A neutral Ta-on-V antisite in V2TaNbO8 in Immm (36-atom cell, from the pure elements) was studied in hybrid DFT (HSE06) (remark: doubtful: it includes the strain energy of another functional's geometry), where its E_f equals -0.2 eV.
Within DFT (PBEsol), TiPtAg in P2/m, monoclinic is found to have a DOS within ~0.4 eV of EF of 1.087 states/eV per atom, a spin polarisation of the electronic states near the Fermi level of 12.77 % and a largest single-site spin moment (m_max) of 0.455 μ_B.
Within DFT (r2SCAN), Sr₂Rh₄Sn₃Sb in C222, orthorhombic is found to have a unit cell dimension a of 6.472 Å, a unit cell dimension b of 6.476 Å and a length of lattice vector c of 10.59 Å.
Zr_Hf in HfRhCuAl in F4̄3m, cubic (1 in 8) was studied in DFT (r2SCAN), where its substitutional energy equals 0.1 eV.
Within DFT (r2SCAN), Chevrel-phase KMo₆S₈ is found to have a unit cell dimension a of 9.342 Å and a length of lattice vector c of 11.70 Å. As measured, KMo6S8 (R-3) has a = 9.24, c = 11.57 Å (rhombohedral, hexagonal axes).
Within DFT (r2SCAN), a (001) slab of kullerudite (nickel diselenide) (9.1 Å film) is found to have an average nearest-neighbor distance of 2.342 Å, a slab thickness d between the centres of the outermost atoms of 7.288 Å and a minimum distance between any two atoms of 2.245 Å.
Within hybrid DFT (HSE06), K₂SrZn₂S₄ in C2/m, monoclinic is found to have a cell volume per atom of 26 A^3/atom.
ordered CsI₁.₅Br₀.₅ in Cm, monoclinic was studied in WC (remark: doubtful: it includes the strain energy of another functional's geometry), where its alloy formation enthalpy from the C2/m parent compounds CsBr₂ and CsI₂ equals -20.30 meV/atom.
Neutral Ga_As in Ga₄P₂AsSb in Pm, monoclinic (32-atom cell) was studied in hybrid DFT (HSE06), where its calculated occupied-unoccupied gap equals 0.000 eV.
Mg₂CdZnO₄ in P3m1, trigonal was studied in DFT (PBEsol), where its E_form equals -1.9 eV per atom.
Within hybrid DFT (HSE06), Se substituting for Br (4-fold site) in RbCu2Br3 in Cmcm (1 in 12) is found to have a calculated largest gap near EF of 1.937 eV, a calculated occupied-unoccupied gap of 1.064 eV, a net μ_spin per cell of 1 μ_B and a largest single-site spin moment (m_max) of 0.218 μ_B.
Neutral V_La in LaNi₂Al₃ in P6/mmm, hexagonal (36-atom cell, from the pure elements) was studied in DFT (r2SCAN), where its E_f equals 4.6 eV.